First-principles data

With r²SCAN+rVV10, we obtain for the (11-20) surface of Ge3TeSe2 [P3m1] (remark: a learned potential puts a cut that couldn't be used 0.06 J/m² lower) a semilocal electron affinity of 4.14 eV and a semilocal ionisation energy of 4.72 eV.

With r²SCAN+rVV10, we obtain for the (001) surface of NaIn(SeO4)2 [C2/m] a semilocal electron affinity of 3.42 eV and a semilocal ionisation energy of 6.68 eV.

With r2SCAN meta-GGA, we obtain for the (10-1) surface of Ca3Al3N5 [P-1] a semilocal electron affinity of 0.14 eV and a semilocal ionisation energy of 3.33 eV.

Calculations on the (11-20) surface of ZnAlSbTe [R3m] with r²SCAN+rVV10 yield a semilocal electron affinity of 3.37 eV and a semilocal ionisation energy of 5.10 eV.

With r2SCAN meta-GGA, we obtain for the (10-10) surface of Sn6SiO8 [P6_3mc] (remark: the crystal distorts in a learned potential) a semilocal electron affinity of 3.36 eV and a semilocal ionisation energy of 5.45 eV.

With r²SCAN+rVV10, we obtain for the (221) surface of Ag2CdSiTe3Se [Cm] (remark: a learned potential puts a cut that couldn't be used 0.08 J/m² lower) a semilocal electron affinity of 4.43 eV and a semilocal ionisation energy of 5.21 eV.

With r²SCAN+rVV10, we obtain for the (010) surface of BiGaS3 [Ama2] a semilocal electron affinity of 4.50 eV and a semilocal ionisation energy of 6.47 eV.

With r²SCAN+rVV10, we obtain for the (211) surface of pyrochlore In2Ge2O7 (remark: a learned potential puts a cut that couldn't be used 0.15 J/m² lower) a semilocal electron affinity of 5.62 eV and a semilocal ionisation energy of 7.70 eV.

Calculations on the (010) surface of Tl3TaSe2S2 [Fmm2] with r²SCAN+rVV10 yield a semilocal electron affinity of 2.96 eV and a semilocal ionisation energy of 5.17 eV.

With r²SCAN+rVV10, we obtain for the (0001) surface of GeAs2Se4 [R-3m] a semilocal electron affinity of 4.56 eV and a semilocal ionisation energy of 5.04 eV.

With r²SCAN+rVV10, we obtain for the (100) surface of Zn4P6ON12 [I-43m] a semilocal electron affinity of 3.25 eV and a semilocal ionisation energy of 6.73 eV.

With r²SCAN+U+rVV10, we obtain for the (110) surface of BaSrNiWO6 [F-43m] (remark: about 1.0 eV less on a face of like energy) a semilocal electron affinity of 2.87 eV and a semilocal ionisation energy of 6.49 eV.